Calculations on PaF5 (space group I4/m, tetragonal) with r²SCAN+rVV10 yield a density of 6.00 g/cm³, an energy above competing phases of 12 meV/atom and a cohesive energy of 5.86 eV/atom. As measured, PaF5 (tetragonal, I-42d) has a density of 6.28 g/cm³.

Calculations on NaTl4O2I (space group C2/c) with r²SCAN+rVV10 yield a density of 7.85 g/cm³, an energy above competing phases of 53 meV/atom and a cohesive energy of 3.04 eV/atom.

Calculations on Mg2NBr (space group Pna21) with DFT-PBE yield a density of 2.99 g/cm³, an energy above competing phases of 84 meV/atom and a cohesive energy of 3.35 eV/atom.

Calculations on beta-RuP4 (space group P-1, triclinic) with DFT-PBE yield a density of 4.73 g/cm³, an energy above competing phases of -35 meV/atom and a cohesive energy of 4.61 eV/atom. When it is measured, the density is 4.84 g/cm³ (h (triclinic), 298 K, X-ray density).

Calculations on cubic SrMoO3 (space group Pm-3m) with DFT-r2SCAN yield a density of 6.07 g/cm³, an energy above competing phases of -7 meV/atom, a cohesive energy of 5.83 eV/atom and a states at Fermi level of 0.28 per eV per atom. As measured, it has a density of 6.12 g/cm³ (perovskite, from unit-cell volume).

With DFT-r2SCAN, we obtain for RbBi2F7 (space group C2) a density of 6.07 g/cm³, an energy above competing phases of 36 meV/atom and a cohesive energy of 3.83 eV/atom.

With DFT-r2SCAN, we obtain for WMnSr2O6 (space group P21/c, monoclinic) a density of 6.58 g/cm³, an energy above competing phases of -39 meV/atom and a cohesive energy of 5.97 eV/atom. In experiments on WMnSr2O6 (cubic, (NH4)3FeF6 type, Fm-3m), the density is 6.59 g/cm³ (calculated from lattice constant).

With DFT-PBE, we obtain for thiospinel V2CuS4 a density of 4.10 g/cm³, an energy above competing phases of 77 meV/atom, a cohesive energy of 4.57 eV/atom and a states at Fermi level of 0.68 per eV per atom. Experiment gives it a density of 4.12 g/cm³ (spinel, X-ray density).